We ran rev-vdW-DF2 on ordered Bi2S0.5Te2.5 (space group Cm) and found that its calculated smallest direct gap is 0.315 eV.
We ran vdW-DF-cx on MoAu3Ni (space group C2/c) and found that its electronic DOS in a window of about ±0.2 eV centered on the Fermi energy is 0.873 states/eV per atom.
We ran WC on Pt3Ru (space group Pm-3m) and found that its elastic constant C44 is 152.2 GPa, its isotropic Poisson ratio (VRH) is 0.328, its polycrystalline P-wave velocity is 4.889 km s⁻¹, its polycrystalline transverse sound velocity is 2.472 km s⁻¹ and its Debye characteristic temperature from elastic data is 337.0 K.
We ran PBEsol+D3(BJ) on AlGa2P3 (space group Cm) (Cm order with 50% unlike pairs) and found that its volume is 20.1 A^3/atom.
We ran SCAN on NaBe4P3 (space group R-3m) (remark: doubtful: it includes the strain energy of another functional's geometry) and found that its heat of formation is -0.44 eV/atom.
We ran DFT-r2SCAN on Fe9CrV2 (space group P4/mmm) (remark: doubtful) and found that its electronic DOS in a window of about ±0.4 eV centered on the Fermi energy is 0.669 states/eV per atom, its spin polarisation near the Fermi level is -80.63 % and its max. atomic spin moment ms is 3.138 Bohr magnetons.
When Cd2Hg3S3Se2 (space group Imm2) is calculated with PET-OMAD-S (machine-learned potential) (remark: without LO-TO splitting), the highest Γ-point phonon frequency is 261 cm^-1.
When WCs2OBr5 (space group I4mm) is calculated with BEEF-vdW (remark: doubtful: a missing or small moment may come from starting with too little spin, or none), the electronic DOS in a window of about ±0.2 eV centered on the Fermi energy is 0.476 states/eV per atom.
We ran MACE-MPA-0 (machine-learned potential) on BiInAu2Pt (space group P3m1) and found that its volume is 25.4 A^3/atom.
When VMo3WC5 (space group Amm2) is calculated with DFT-r2SCAN, the volume is 10.2 A^3/atom.
We ran DFT-HSE06 on In3Al3P4As2 (space group P3m1) (remark: doubtful: it includes the strain energy of another functional's geometry) and found that its heat of formation is -0.48 eV/atom.
We ran optB86b-vdW on antifluorite magnesium methanide and found that its volume is 13.4 A^3/atom.
We ran PET-OMat-S (machine-learned potential) on LiGe2 (space group R-3m) and found that its polycrystalline shear modulus in the Voigt-Reuss-Hill approximation is 23.95 GPa, its VRH-averaged elastic modulus E is 56.43 GPa, its elastic constant C11 is 88.39 GPa, its elastic constant C12 is 22.13 GPa, its elastic constant C13 is 1.72 GPa and its elastic constant C33 is 51.10 GPa.
When Sc4IrNi2Zn (space group R-3m) is calculated with PBEsol+DMFT, the max. long-lived d moment (PM state) is 0.090 Bohr magnetons, the maximum instantaneous local moment of a d shell is 1.016 Bohr magnetons and the quasiparticle mass enhancement is 1.143.
We ran DFT-HSE06 on Na2SiSe3 (space group P21/c) and found that its volume is 26.7 A^3/atom.
When C6H4ClNO2 (space group P-1) (at 1.5 GPa) is calculated with rVV10 (remark: doubtful: two programs disagree under rVV10), the orientationally averaged effective hole mass (harmonic average) is 2.841 m₀.